Calculated properties

With optB86b-vdW on r2SCAN geometries, we obtain for carbon-site cobalt in W2C (P-31m, no. 162) (lowest-energy inequivalent site) (remark: not checked against measurements) a defect formation energy of dissolved Co, carbon chemical potential from diamond, Co from its bulk of 3.31 eV. Calculations on titanium-site nickel in TiN (Fm-3m, no. 225) (chemical potentials bounded by the elemental phases or spontaneous vacancy formation, competing compounds not considered) with optB86b-vdW on r2SCAN geometries (remark: not checked against measurements; may not be converged with the cell's size) yield a Ni impurity formation energy in the Ti-rich limit, referenced to bulk Ni of 3.83 eV and a Ni impurity formation energy in the N-rich limit, referenced to bulk Ni of 1.32 eV. Calculations on Co interstitial in a-HfSiO4 (defect charge +3, E_F at mid-gap, mean over cells (lowest-energy site in each)) with DD-PBE0 on r2SCAN geometries (remark: not checked against measurements; a learned potential made the glass) yield a solution energy relative to a free Co atom of -1.50 eV. Calculations on titanium-site cobalt in TiC (Fm-3m, no. 225) with r2SCAN (remark: not checked against measurements) yield a heat of solution of cobalt (references: bulk Co and bulk Ti) of 4.53 eV. Calculations on one Ne atom in Si3N4 in the amorphous state (site of lowest insertion energy in one supercell, nearest atom of the unperturbed glass 2.7 Å from its center, tightest contact Ne–N 2.72 Å) with r2SCAN on r2SCAN+rVV10 geometries (remark: not checked against measurements; a learned potential made the glass) yield an insertion energy (from the gas phase, negative when bound) of 0.20 eV. Calculations on P trapped at a vacancy of Ni in NiAl (Pm-3m) (P next to 8 Al and 6 Ni, including the vacancy's formation, P taken from PH3 with release of H2, removed Ni referred to the pure element) with r2SCAN (remark: not checked against measurements) yield a solution energy without ZPE correction of 2.27 eV and a heat of solution with zero-point correction of 2.07 eV. With PBE0-D3(BJ) on r2SCAN+rVV10 geometries, we obtain for one Ar atom in a-SiO2 after densification (site of lowest insertion energy in one supercell, nearest atom of the unperturbed glass 2.77 Å from its center, tightest contact Ar–O 2.89 Å) (remark: not checked against measurements; the glass is a bond-switching model) an insertion energy (from the gas phase, negative when bound) of 0.14 eV. Calculations on Ir interstitial in a-Al2O3 (defect charge +2, E_F at mid-gap, mean over cells (lowest-energy site in each)) with PBEsol on r2SCAN geometries (remark: not checked against measurements; a learned potential made the glass; the glass settled further in some cells) yield an incorporation energy with respect to bulk Ir of 4.79 eV and a solution energy relative to a free Ir atom of -3.58 eV. With r2SCAN+rVV10 on rescaled r2SCAN geometries, we obtain for interstitial O in IrAl (Pm-3m) (most stable site, O next to 2 Al and 2 Ir, O taken from H2O with release of H2) (remark: not checked against measurements; the real crystal is probably full of vacancies, unlike this ideal one) a solution energy without ZPE correction of 3.48 eV and a ZPE-corrected solution energy (ZPE from r2SCAN) of 3.28 eV. With PBEsol on r2SCAN geometries, we obtain for an added Mo atom in a-Si:H (H content 10 at.%) (defect charge +2, E_F at mid-gap, mean over cells (lowest-energy site in each)) (remark: not checked against measurements; a learned potential made the glass; charge or spin leaves the guest in some cells; the glass settled further in some cells; this method may prefer other sites) an incorporation energy with respect to bulk Mo of 0.64 eV and a solution energy relative to a free Mo atom of -6.47 eV. With PBE0-D3(BJ) on r2SCAN+rVV10 geometries, we obtain for one NH3 molecule in H-free a-SiO_xC_y with 9 at.% C (cell composition Si42C10O64) (site of lowest insertion energy in one supercell, nearest atom of the unperturbed glass 2.38 Å from its center, tightest contact N–Si 1.97 Å) (remark: not checked against measurements; the glass is a bond-switching model; for the intact gas, which may also react with the glass) an insertion energy (from the gas phase, negative when bound) of -1.27 eV. Calculations on silicon-site niobium in TiSi2 (Fddd, no. 70) (chemical potentials bounded by the elemental phases or spontaneous vacancy formation, competing compounds not considered) with optB86b-vdW on r2SCAN geometries (remark: not checked against measurements) yield a Nb impurity formation energy in the Ti-rich limit, referenced to bulk Nb of 0.63 eV and a Nb impurity formation energy in the Si-rich limit, referenced to bulk Nb of 1.46 eV.